DFT results

crystal  space group  case  theory  remark  result
SiO2  P6322  neutral O vacancy (site 1 of 2), 36-atom cell, Si-rich  PW91  doubtful: it includes the strain energy of another functional's geometry  formation energy E_f 0.6 eV
tetragonal Pb3SSeTe(100) slab  I4mm  8.7 Å thin film  DFT-PBEsol  -  conduction band minimum below the vacuum level 4.0 eV
monoclinic ordered W0.5Mo0.5PAs  Cm  neutral arsenic on the tungsten site, supercell size: 36 atoms  DFT-PBEsol  -  average nearest-neighbor outward relaxation at the defect site 0.085 Å; maximum host-atom displacement 0.212 Å
Sc2InN3  I4/mmm  (110) surface, 9.2 Å film  DFT-PBE  -  nearest-neighbor distance averaged over all atoms 2.220 Å; separation of the film's two opposite outermost atomic planes 7.005 Å; separation of the closest pair of atoms 2.169 Å